Calculated properties

Ba2Pd2Ag (No. 15) by r²SCAN → ρ × λ (worst axis) 54.4 ×10⁻¹⁶ Ω m²
La3AcRu (No. 12) by r²SCAN → ρ × λ (worst axis) 27.6 ×10⁻¹⁶ Ω m²
La3Ni2In3 (P-62m) by r²SCAN → ρ × λ (worst axis) 26.4 ×10⁻¹⁶ Ω m²
Ca2Au2Ga3 (No. 12) by r²SCAN → ρ × λ (worst axis) 21.5 ×10⁻¹⁶ Ω m²
Mg3Ag2Zn2Ga4 (No. 164) by r²SCAN → ρ × λ (worst axis) 17.3 ×10⁻¹⁶ Ω m²
Y5Ir4Pd (No. 123) by r²SCAN → ρ × λ (worst axis) 24.0 ×10⁻¹⁶ Ω m², spin polarisation of the current 3 %
Y2MgIn2 (No. 127) by r²SCAN → ρ × λ (worst axis) 20.2 ×10⁻¹⁶ Ω m²
dichromium phosphide (No. 189) by r²SCAN → ρ × λ (worst axis) 37.2 ×10⁻¹⁶ Ω m², spin polarisation of the current -39 %
BaGa4 (I4/mmm) by r²SCAN → ρ × λ (worst axis) 31.2 ×10⁻¹⁶ Ω m²
Y2Ni3PtAs4 (No. 115) by r²SCAN → ρ × λ (worst axis) 27.6 ×10⁻¹⁶ Ω m²
FeGeO (No. 38) by r²SCAN → ρ × λ (worst axis) 146 ×10⁻¹⁶ Ω m²
Ba3Pd3Au2 (No. 63) by r²SCAN → ρ × λ (worst axis) 54.2 ×10⁻¹⁶ Ω m²
HfZr2Si2 (P4/mbm) by r²SCAN → ρ × λ (worst axis) 17.7 ×10⁻¹⁶ Ω m²
Sr8Ga3N8 (No. 12) by r²SCAN → ρ × λ (worst axis) 280 ×10⁻¹⁶ Ω m², spin polarisation of the current -38 %
CaMg6Ag4 (No. 187) by r²SCAN → ρ × λ (worst axis) 16.4 ×10⁻¹⁶ Ω m²
MgAu6Al5 (No. 65) by r²SCAN → ρ × λ (worst axis) 11.3 ×10⁻¹⁶ Ω m²
Am2Pd3AuSi4 (P-4m2) by r²SCAN → ρ × λ (worst axis) 20.7 ×10⁻¹⁶ Ω m²
Ag2Ga3 (No. 164) by r²SCAN → ρ × λ (worst axis) 9.90 ×10⁻¹⁶ Ω m²
MoCrPd6 (No. 123) by r²SCAN → ρ × λ (worst axis) 50.9 ×10⁻¹⁶ Ω m²
FeRhF (No. 10) by r²SCAN → ρ × λ (worst axis) 337 ×10⁻¹⁶ Ω m²
Nb2Ni12P7 (No. 174) by r²SCAN → ρ × λ (worst axis) 35.6 ×10⁻¹⁶ Ω m²
La2NiAuC (No. 123) by r²SCAN → ρ × λ (worst axis) 16.0 ×10⁻¹⁶ Ω m²
TbNi2P2 (No. 139) by r²SCAN → ρ × λ (worst axis) 16.9 ×10⁻¹⁶ Ω m²
EuCu4As2 (No. 166) by r²SCAN → ρ × λ (worst axis) 22.2 ×10⁻¹⁶ Ω m², spin polarisation of the current 11 %
Pt7Ge2Sb (No. 139) by r²SCAN → ρ × λ (worst axis) 31.0 ×10⁻¹⁶ Ω m²
Rh2SnBi (No. 187) by r²SCAN → ρ × λ (worst axis) 16.0 ×10⁻¹⁶ Ω m²
Al2CrS4 (Imma) by r²SCAN → ρ × λ (worst axis) 395 ×10⁻¹⁶ Ω m²
Mg2PtGa3 (P63/mmc) by r²SCAN → ρ × λ (worst axis) 18.0 ×10⁻¹⁶ Ω m²
Pt3IrS8 (No. 166) by r2SCAN+rVV10 → ρ × λ (worst axis) 54.1 ×10⁻¹⁶ Ω m²
Zr2Mn2Sn (No. 65) by r²SCAN → ρ × λ (worst axis) 32.0 ×10⁻¹⁶ Ω m²
Pd5PbSb (No. 123) by r²SCAN → ρ × λ (worst axis) 17.1 ×10⁻¹⁶ Ω m²
Sr2Pd4GaGe3 (No. 115) by r²SCAN → ρ × λ (worst axis) 27.5 ×10⁻¹⁶ Ω m²